* aqueous-phase F⁻-induced B–O cleavage of the borosilicate glass model B(OH)2–OSi(OH)3, 3 further explicit waters, etchant at 1 mol/L, associative path: ωB97M-V/SMD//B3LYP-D4 (remark: this method missed its lab check) Gibbs energy of the reactant complex relative to the separated reactants (25 °C) 9.4 kJ/mol, Gibbs energy of the first transition state relative to the separated reactants (B-F forms, 25 °C) 29.6 kJ/mol, Gibbs energy of the intermediate relative to the separated reactants (adduct, 25 °C) -0.3 kJ/mol, Gibbs energy of the second transition state relative to the separated reactants (B-O breaks, 25 °C) 63.3 kJ/mol, Gibbs energy of the product complex relative to the separated reactants (25 °C) 9.0 kJ/mol
* NH3-assisted hydrolysis of the Si–N bond in the silicon nitride cluster model Si(NHSiH3)2F-NHSiH3 in aqueous solution, 3 further explicit waters, etchant at 1 mol/L, associative path: ωB97M-V/C-PCM//B3LYP-D4 (remark: this method missed its lab check) Gibbs energy of the reactant complex relative to the separated reactants (25 °C) 32.9 kJ/mol, Gibbs energy of the first transition state relative to the separated reactants (Si-O forms and H transfer, 25 °C) 58.5 kJ/mol, Gibbs energy of the first intermediate relative to the separated reactants (adduct, 25 °C) 25.8 kJ/mol, Gibbs energy of the second transition state relative to the separated reactants (H transfer, 25 °C) 46.8 kJ/mol, Gibbs energy of the second intermediate relative to the separated reactants (adduct, 25 °C) 21.0 kJ/mol, Gibbs energy of the third transition state relative to the separated reactants (Si-N breaks, 25 °C) 23.5 kJ/mol